{"formula": "hexagonal Na4BiH", "sg": "P-6", "xc": "r²SCAN", "formation energy per atom [eV per atom]": -0.3}
{"formula": "corundum-type Mg4Ta2O9", "xc": "HSE06", "computed Eg^dir [eV]": 5.98}
{"formula": "tetragonal HgBeCl4", "sg": "P42/m", "xc": "HSE06", "computed band gap Eg [eV]": 4.7}
{"formula": "KNb3S6", "sg": "P6322", "xc": "r²SCAN", "maximum on-site magnetic moment [Bohr magnetons]": 0.13, "spontaneous magnetization [T]": 0.03, "absolute value of the spin polarization at EF [%]": 31}
{"formula": "cubic HfTaRu2", "sg": "Fm-3m", "xc": "r²SCAN", "remark": "the magnetic order is undecided", "magnetic moment per atom [μB per atom]": 0.1}
{"formula": "α-NaFeO2-type SrHfN2", "sg": "R-3m", "xc": "r²SCAN+rVV10", "V/N [A^3/atom]": 14}
{"formula": "trigonal Sc2AsCl2", "sg": "P-3m1", "xc": "r²SCAN+rVV10", "crystal density [g cm⁻³]": 3.55, "energy relative to competing phases [meV/atom]": -40, "cohesive energy of the solid [eV per atom]": 4.89, "DOS(EF) [per eV per atom]": 0.31}
{"formula": "orthorhombic TmZn3", "sg": "Pnma", "xc": "r²SCAN", "V/N [A^3/atom]": 17}
{"formula": "orthorhombic InSiP2N5", "sg": "P212121", "xc": "r²SCAN", "computed Kane energy EP of the lowest direct interband transition [eV]": 0.33}
{"formula": "tetragonal TlPO2F2", "sg": "I41", "xc": "HSE06", "computed band gap Eg [eV]": 5.8}
{"formula": "tetragonal Be2SiS4", "sg": "I-42m", "case": "compare: mixture", "xc": "PBEsol against the same mixture", "formation energy with respect to competing phases (PBEsol) [meV/atom]": 34}
{"formula": "hexagonal Ba2Cd2I", "sg": "P63/mmc", "xc": "GGA-PBEsol", "electrical resistivity at 300 K [micro-ohm cm]": 52}